{"formula": "trigonal PbZn5Se3Te3", "sg": "P3m1", "xc": "PET-OMAD-S+D3(BJ) (machine-learned potential)", "heat of formation [eV per atom]": -0.36}
{"formula": "ScMn2AlAs", "sg": "I4mm", "case": "no spin", "xc": "DFT-LDA", "cell volume per atom [Å^3/atom]": 14.4}